{"compound": "nitrogen occupying one sulfur site in a single layer of 2H-MoS2 in vacuum with both in-plane lattice constants expanded by 2%", "method": "HSE", "remark": "such sites, shapes and spins missed their lab check", "net spin magnetic moment (q = +1) [μB]": 0.0, "shortest N–Mo bond length, charge state +1 [Å]": 1.98, "Bader charge of N for the defect in charge state +1 [e]": -1.13, "net spin magnetic moment (q = 0) [μB]": 1, "shortest N–Mo bond length, charge state 0 [Å]": 2.00, "Bader charge of N for the defect in charge state 0 [e]": -1.12}
{"compound": "O vacancy with added 2 H near the interface of SiO2 on the polar faces of 4H-SiC", "system": "0.9 Å into the amorphous SiO2 from interface 1, the Si face (0001) of 4H-SiC against SiO2", "method": "HSE", "remark": "one site in one model; the passivant doesn't stay bonded at the defect", "total spin magnetisation in charge state +3 [μB]": 1, "largest atomic Hirshfeld spin population, on Si, charge state +3 [μB]": 0.56}
{"compound": "(2×1)-reconstructed Si(100) with each dimer capped by one OH and one H (OH groups all on the same side of the row)", "system": "reaction aniline → NHPh* + H* (by N-H scission, opening one of the surface's Si-Si bonds), 1.18 nm² supercell, gas pressure 10 Pa", "method": "transition-state theory on r2SCAN+rVV10", "remark": "this method missed its lab check on sticking probabilities; the product can fall back, so it assumes a further step that takes 1 s; the saddle covers only part of the step", "base-10 logarithm of the per-site net rate in s⁻¹ at 150 °C, assuming no competing reactions": -7.6, "base-10 logarithm of the per-site net rate in s⁻¹ at 250 °C, assuming no competing reactions": -6.4, "base-10 logarithm of the per-site net rate in s⁻¹ at 350 °C, assuming no competing reactions": -6.7, "base-10 logarithm of the per-site net rate in s⁻¹ at 450 °C, assuming no competing reactions": -7.6}
{"compound": "HfO2 (hafnium oxide)", "space_group": "Pca2_1", "system": "La-for-Hf substitution (La_Hf)", "method": "DD-RSH-CAM", "remark": "this method missed its lab check", "minimum stable charge q_min [e]": -1}